Simulation summary

V$_{2}$Mo$_{2}$O$_{11}$ (R$\bar{3}$m) by r2SCAN+rVV10 → calculated density 3.80 g/cm3, E$_{hull}$ (compound itself excluded from the hull) 117 meV atom⁻¹, crystal binding energy relative to isolated atoms 5.72 eV/atom
Sc$_{4}$TaRu$_{5}$ (P4/mmm) by r2SCAN → calculated density 8.90 g/cm3, E$_{hull}$ (compound itself excluded from the hull) 18 meV atom⁻¹, crystal binding energy relative to isolated atoms 6.18 eV/atom, DOS at E$_{F}$ 0.49 per eV per atom